Computed values

At the r2SCAN+rVV10 level, La3HfBi5 (#193) shows a magnetic moment of 0.0 μB/atom.
According to r2SCAN meta-GGA, Sc11Mg9Rh4 (#65) has an atomic volume of 21 Å^3/atom.
According to r2SCAN meta-GGA, La4Ti2SnO12 (#148) has a high-frequency dielectric constant of 5.07, a lowest zone-centre optical mode frequency of 75 cm^-1, a maximum phonon frequency ω_max at Γ (with NAC) of 735 cm^-1 and an average frequency of the IR-active modes of 114 cm^-1.
According to r2SCAN0, B1 rubidium fluoride has a magnetic moment of 0.0 μB/atom.
At the G0W0@r2SCAN (with r2SCAN's spin-orbit coupling added) level, ScIn3S6 (#146) shows a theoretical energy of the minimum direct gap above Eg in G₀W₀ with SO coupling of 0.13 eV.
At the r2SCAN+rVV10 level, TaBSe (#164) shows a heat of formation of -0.9 eV atom⁻¹.
At the r2SCAN+rVV10 level, BaIn4Se7 (#31) shows a heat of formation of -1.0 eV atom⁻¹.
According to r2SCAN meta-GGA, Fe2MnAl (I4/mmm) has a heat of formation of -0.1 eV atom⁻¹.
At the r2SCAN+U level, SrCuCdF7 (#14) shows a highest magnetic moment on any atom of 1.21 μB, a μ_0M_s of 0.00 T and a lowest energy among non-FM spin configurations, referenced to FM of -2 meV per magnetic atom.
At the r2SCAN+rVV10 level, CaLaGa2 (#38) shows a heat of formation of -0.6 eV atom⁻¹.
At the Boltzmann equation in r2SCAN+U level, CaNi(CO3)2 (#148) shows a coherence fraction κC/κL at room temperature (r2SCAN+U, BTE) of 5.00 % and an average phonon linewidth-to-frequency ratio at room temperature from the Boltzmann transport equation with r2SCAN+U of 1.70 %.
At the r2SCAN meta-GGA level, CrB-type manganese monoboride shows a noncollinear (NCL) energy gain ΔE vs. the lowest collinear (CL) state of 11.3 meV per magnetic atom, a stabilisation energy of non-collinear magnetic order at fixed crystal structure of 8.6 meV per magnetic atom, an E(lowest coplanar or collinear) − E(noncoplanar) of 0.0 meV per magnetic atom, a stabilization energy of the most stable spin configuration found, collinear or not, relative to the trial's own configuration of 11.3 meV per magnetic atom and an energy of the FM state above the lowest magnetic order (collinear or noncollinear) of 11 meV per magnetic atom.
At the r2SCAN meta-GGA level, Ni5O6 (C2/m) shows a magnetic moment of 0.0 μB/atom.
At the r2SCAN meta-GGA level, Th2Cu2Sn (#65) shows an atomic volume of 23 Å^3/atom.
According to r2SCANh, InGaS3 (P61) has a heat of formation of -0.8 eV atom⁻¹.
According to Meep, on r2SCAN with the gap of HSE06, MgNiTe2 (#164) has a polarization extinction ratio (PER) of the wire grid at 248 nm of 45.6 dB and a wire grid polarizer transmission (248 nm) of 38 %.